First-principles data

hexagonal ditungsten trinitride, at p = 3 GPa by r2SCAN+D3(BJ) -> volume per atom 11 Å3/atom